DFT results

- amorphous Al₂O₃ surface with an OH density of 7.2 nm⁻², reaction PH2(tBu) → PH(tBu)* + H* (PH2(tBu) = (tert-butyl)phosphine), 1.11 nm² supercell: r2SCAN+rVV10 (remark: one patch of a glass that a learned potential made; the slab has a lower form) P–O separation at the saddle point for the bond that forms 1.87 Å, H–Al separation at the saddle point for the bond that forms 1.69 Å, P–H separation at the saddle point for the bond that breaks 1.85 Å, lower bound on ν_imag of the transition state 98 cm^-1